DFT results

Crystal; Case; Functional; Remark; Bader charge of Co [e]; Spin moment of the whole cell (N↑ − N↓) [μ_B]
an extra Co atom in amorphous La2O3; charge +3, mean over cells' lowest sites; r2SCAN; "a learned potential made the glass; charge or spin leaves the guest in some cells; an electronic state is unsure"; 1.29; 3.3